With r²SCAN, we obtain for KGaPH in P3m1, trigonal a formation energy per atom of -0.5 eV atom⁻¹.
Calculations on Rb2BiMoO4(PO4) in Ibca, orthorhombic with r²SCAN yield a P–O nearest-neighbor distance of 1.54 Å, a Mo–O nearest-neighbor distance of 1.76 Å, a Bi–O nearest-neighbor distance of 2.37 Å and a Rb–O nearest-neighbor distance of 2.84 Å.
Calculations on LiCr2P3O10 in P2_1/m, monoclinic with r2SCAN+U yield a Cr 3d PDOS per atom integrated over occupied states of 4.4, a normalized first moment of the occupied Cr 3d projected density of states about the VBM of -1.64 eV, a P 3p PDOS per atom integrated over occupied states of 1.0, a normalized first moment of the occupied P 3p projected density of states about the VBM of -7.95 eV, an O 2p PDOS per atom integrated over occupied states of 4.9 and a normalized first moment of the occupied O 2p projected density of states about the VBM of -5.74 eV.
Calculations on Tl2OsCl4F2 in C2/m, monoclinic with r2SCAN+rVV10 yield an effective mass of electrons of 14.00 m_0.
Calculations on Gd4Se3S4 in C2/m with r2SCAN+rVV10 yield a maximum local spin magnetic moment μ_spin within a sphere of 6.96 Bohr magnetons and an energy change from the most favourable altermagnetic order to the most favourable competing order of -1.1 meV per magnetic atom.
With r2SCAN+rVV10, we obtain for Tl3CuTe2Se6 in C2/m, monoclinic a Tl 6s PDOS per atom integrated over occupied states of 1.8, an occupied Tl 6s band centre relative to EF of -5.29 eV, a Tl 6p PDOS per atom integrated over occupied states of 1.1, a Cu 3d PDOS per atom integrated over occupied states of 9.7, an occupied Cu 3d band centre relative to EF of -1.78 eV and a Te 5s PDOS per atom integrated over occupied states of 2.0.
With HSE06, we obtain for K2FePuO6 in Fm-3m, cubic a calculated minimum vertical gap between the valence and conduction bands of 2.55 eV.
Calculations on Rh6Ir2Zn in C2/m, monoclinic with r²SCAN yield an interband part of Im ε(ω) at a photon energy of 0.5 eV of 237, an interband part of Im ε(ω) at a photon energy of 0.75 eV of 159, an interband part of Im ε(ω) at a photon energy of 1 eV of 113, an interband part of Im ε(ω) at a photon energy of 1.25 eV of 82, an interband part of Im ε(ω) at a photon energy of 1.5 eV of 58 and an interband part of Im ε(ω) at a photon energy of 2 eV of 33.